Simulation summary

[ωB97M-V//ωB97X-D3(BJ)] gas-phase dissociation Mo(cod)(CO)⁺ → Mo(CO)⁺ + cod, cod: 1,5-cyclooctadiene (remark: not checked against measurements; far from the other functionals): 0 K dissociation energy = 3.08 eV
[LAK] intermetallic Li2PdGa (F-43m, #216), r²SCAN geometry: average Fermi velocity = 9.94 ×10⁵ m/s
[PBE0-D3(BJ)/SMD//B3LYP-D4] H3PO4-assisted hydrolysis of the Si–O bond in Si(OH)3-OAl(OH)2(H2O) (aluminum silicate cluster model) in aqueous solution, 3 extra explicit H2O, [etchant] = 1 M, associative pathway (remark: this method missed its lab check; the metal has fewer neighbors than in many solids, so may react far more easily than its film; the metal may hold too few waters; forms with a further bridge, which can be much lower, were left out): ΔG‡(25 °C, largest rise from reactants or any earlier minimum) = 80.7 kJ mol⁻¹, log₁₀(k_TST/s⁻¹) per bond (25 °C, [etchant] = 1 M) = -1.4
[rev-vdW-DF2] surface dissociation step RhH(PF3)2* + * → Rh(PF3)2* + H* on Al/Rh-terminated RhAl(110) (remark: this method missed its lab check): activation barrier relative to the adsorbed reactant = 0.06 eV
[r²SCAN ΔSCF on r²SCAN+rVV10 geometries] clean (110) surface of tungsten, Cl atom (in Cl2HSi; bonded to Si) of reacted SiHCl3 (split into Cl2HSi (on W) and Cl (on W)), adsorbate coverage of 0.88 per nm² (remark: its lab check passed, but had no case like this; other products may be lower): EB(Cl 2p3/2) (EF = 0, calibrated to one experimental line) = 199.01 eV
[rev-vdW-DF2 on r²SCAN+rVV10 geometries] Si22C22O33H66 supercell representing low-k OSG (SiCOH) with one terminal methyl per Si, reaction Si-O + NH3 → Si-NH2 + H-O of one molecule with one Si-O bond, min. found across such bonds (remark: barely checked against measurements; the glass is a bond-switching model; probably about 0.2 eV too low, to judge by coupled cluster on molecules): ΔE‡ (relative to the separated gas molecule and glass) = 0.83 eV
[r²SCAN+rVV10//rev-vdW-DF2] Co(CH2CHCH2)(a) → Co(a) + CH2CHCH2(a) on the (0001) face of cobalt (remark: this method puts whole depositions too far uphill): ΔE_rxn (species adsorbed separately) = -0.40 eV
[r²SCAN molecular dynamics] initially bare Si(100), with buckled dimers (p(2×2)), then modified (added F: 6.8 per nm²), recoil ejection of F from the surface, kick along the outward normal to the F atom, which has 1 F-Si bond to the surface and is outermost, 1.18 nm² cell at 0 K, one trajectory after a recoil of 6.918 eV: vertical rise Δz of F at 6.73 fs = 0.53 Å, vertical rise Δz of F at 14.88 fs = 1.06 Å, vertical rise Δz of F at 25.39 fs = 1.58 Å, vertical rise Δz of F at 36.53 fs = 2.01 Å, vertical rise Δz of F at 53.01 fs = 2.52 Å